WMnNi2 in I4/mmm by PET-OMat-S (machine-learned potential) (remark: without LO-TO splitting) -> ω_max(Γ) 255 cm^-1
V7Si in I4/mmm by GGA-PBEsol -> lowest optical-branch frequency at the BZ center (negative for an imaginary mode) 135.2 cm^-1